DFT results

When IrRh₃Sr₂Ge₄ in P-4m2, #115 is calculated with r2SCAN, the mean interband ε2 from 800 to 2500 nm is 19.
We ran r2SCAN on AgSr₂GeSi₂ in Fmmm, #69 and found that its bulk modulus is 60 GPa.
When Al₃Mo₂V₄C₃ in C2/c, #15 is calculated with r2SCAN, the states at the Fermi level per eV per atom of its element (V 3d) is 0.88, the states at the Fermi level per eV per atom of its element (Mo 4d) is 0.72, the states at the Fermi level per eV per atom of its element (Al 3p) is 0.089 and the states at the Fermi level per eV per atom of its element (C 2p) is 0.048.
When eta-Ti₃N₂ is calculated with r2SCAN, the mean Bader charge (Ti) is 1.22 e and the mean Bader charge (N) is -1.84 e.
We ran r2SCAN on FeZrB₄ in Pbam, #55 and found that its magnetic moment is 0.00 μB/atom.
When C₉H₁₇NO₂ in P-1, #2 is calculated with r2SCAN+rVV10, the electrons per atom (filled shells, N 2p) is 4.0 and the band centre from the valence band top (filled shells, N 2p) is -6.89 eV.
We ran r2SCAN on Bi₃CuTi₂ in P-4m2, #115 and found that its permittivity at 633 nm (ε1) is 12 and its permittivity at 633 nm (ε2) is 25.
When hexagonal TiBaS₃ in P6₃/mmc, #194 is calculated with r2SCAN, the plasma frequency is 0.49 eV, the rms Fermi velocity is 2.13 ×10⁵ m/s, the resistivity times mean free path is 475 ×10⁻¹⁶ Ω m², the lowest plasma frequency is 0.47 eV, the highest plasma frequency is 0.53 eV and the resistivity times mean free path along best axis is 437 ×10⁻¹⁶ Ω m².
We ran HSE06 on MnMg₂O₄ in P4₁22, #91 and found that its calculated band gap is 3.97 eV.
When Mn₃O₂F₄ in P4₂/mnm, #136 is calculated with r2SCAN+U, the distance to the next valence band of its spin is 0.04 eV.
When KTeOF₃ in P4₂/n, #86 is calculated with r2SCAN, the electron density of states mass is 1.3 m_e, the effective density of conduction states at 300 K is 3.6e+19 per cm³, the distance to the next conduction band is 0.42 eV, the hole mass is 5.5 m_e, the hole density of states mass is 12 m_e and the effective density of valence states at 300 K is 1e+21 per cm³.
When Ti2NbAuN in P4/mmm is calculated with r2SCAN, the net spin moment (with spin-orbit coupling) is 0.37 μB per formula unit.
We ran HSE06 on V₅Ba₅O₁₄ in P1, #1 and found that its calculated least direct gap is 1.11 eV.
We ran r2SCAN on Pt₂La₂GeAs in P-6m2, #187 and found that its interband ε2 (0.5 eV) is 33, its interband ε2 (0.75 eV) is 36, its interband ε2 (1 eV) is 26, its interband ε2 (1.25 eV) is 28, its interband ε2 (1.5 eV) is 17 and its interband ε2 (2 eV) is 12.
We ran r2SCAN+rVV10 on Al₂TlKBr₈ in R-3, #148 and found that its electrons per atom (filled shells, K 3p) is 6.0, its band centre from the valence band top (filled shells, K 3p) is -11.89 eV, its electrons per atom (filled shells, Tl 6s) is 2.0, its band centre from the valence band top (filled shells, Tl 6s) is -3.16 eV, its electrons per atom (filled shells, Tl 6p) is 0.6 and its electrons per atom (filled shells, Al 3p) is 1.6.
When Ag₈TeCl₆ in R-3, #148 is calculated with r2SCAN, the mean Bader charge (Ag) is 0.50 e, the mean Bader charge (Te) is -0.33 e and the mean Bader charge (Cl) is -0.61 e.
When Re₂KRbO₈ in C2/m, #12 is calculated with r2SCAN shifted to the HSE06 gap, the onset of direct absorption at 1 per μm is 5.99 eV, the calculated onset above band gap is 0.09 eV, the onset of direct absorption at 10 per μm is 5.99 eV, the direct absorption at 589 nm is 0.00 per μm and the efficiency of an ideal solar cell 0.5 μm thick by direct absorption is 0.0 %.
When Sc₄SiCBi in Cmcm, #63 is calculated with r2SCAN, the shear modulus is 52.4 GPa, the Young's modulus is 131 GPa, the Poisson ratio is 0.25, the density is 5.01 g/cm³, the hydrostatic bulk modulus is 87.0 GPa and the universal anisotropy index is 0.90.
We ran r2SCAN on RuIn₂K₂O₆ in C2/m, #12 and found that its quadrupole coupling size (In) is 155 MHz, its highest NQR line (In) is 25.8 MHz, its field gradient Vzz (Ru) is 15.4 ×10²¹ V/m², its field gradient's asymmetry (Ru) is 0.19, its quadrupole coupling size (Ru) is 172 MHz and its highest NQR line (Ru) is 51.2 MHz.
We ran r2SCAN on PdNi₃TiZr₂As₄ in Pm, #6 and found that its states at the Fermi level is 0.16 per eV per atom.
When Mg5Pd6Bi in Cmmm is calculated with r2SCAN, the permittivity at 633 nm (ε1) is -7.5 and the permittivity at 633 nm (ε2) is 10.
We ran r2SCAN+rVV10 on CsK5O2I2 in Cmmm and found that its electron mass (along b) is 0.31 m_e, its electron mass (along a) is 0.41 m_e and its electron mass (along c) is 0.42 m_e.
We ran r2SCAN on Sc₆As₃P₂Se in C2/m, #12 and found that its nearest neighbours (Sc–P) is 2.66 Å, its nearest neighbours (Sc–As) is 2.67 Å and its nearest neighbours (Sc–Se) is 2.76 Å.
When NiFeMo₂ in P4/mmm, #123 is calculated with r2SCAN, the states at the Fermi level is 0.71 per eV per atom.